Simulation summary

r²SCAN + SOC run on ordered Mg₀.₅Hg₀.₅Se (Pmn2₁), holes (remark: The undoped crystal's own electrons and holes change the coefficient by 10 μV/K or more up to 10¹⁸ per cm³ at 900 K, and the second set's often at heavier doping and lower temperature too. Those values hang on the gap, and on giving electrons and holes the same relaxation time. r2SCAN usually makes a gap too narrow. HSE06 gives these bands a gap of 1.31 eV) finished: Seebeck coefficient S at T = 900 K and doping concentration 1e+18 cm⁻³ = 529 μV/K, Seebeck coefficient S at T = 900 K and doping concentration 1e+19 cm⁻³ = 440 μV/K, Seebeck coefficient S at T = 900 K and doping concentration 1e+20 cm⁻³ = 247 μV/K, Seebeck coefficient S at T = 900 K and doping concentration 1e+21 cm⁻³ = 99 μV/K
HSE06 + SOC run on lanthanum vanadate (P4/nbm), electrons finished: Seebeck coefficient S at T = 600 K and doping concentration 1e+18 cm⁻³ = -629 μV/K, Seebeck coefficient S at T = 600 K and doping concentration 1e+19 cm⁻³ = -432 μV/K, Seebeck coefficient S at T = 600 K and doping concentration 1e+20 cm⁻³ = -246 μV/K, Seebeck coefficient S at T = 600 K and doping concentration 1e+21 cm⁻³ = -114 μV/K
r²SCAN+U run on Fe1 In1 O6 Te1 (P4₂nm), evaluated at temperature T = 600 K finished: median phonon MFP for thermal transport = 30 nm, median phonon group velocity (heat-carrying modes) = 3.5 km s⁻¹, median relaxation time τ of the heat carriers = 7.1 ps
r²SCAN+U run on Co2Nb2O7 (C2/m) (remark: has imaginary modes; without LO-TO splitting) finished: highest phonon wavenumber at q = 0 (without LO–TO splitting) = 909 1/cm